Within DFT-r2SCAN, Co3InN (Pm-3m) is found to have a magnetization M of 0.66 Bohr magnetons per atom. Within PBEsol+D3, a sheet of TlGaSSe (P3m1, no. 156) (4L) (remark: doubtful) is found to have a work function of 4.49 eV.